Calculated properties

We ran r2SCAN on Zr3NiIr2GaAl2 (space group Amm2) and found that its formation energy is -0.89 eV per atom. We ran r2SCAN+rVV10 on (NH4)2ReCl6 (space group No. 225) and found that its largest spin moment within a sphere is 1.81 μB.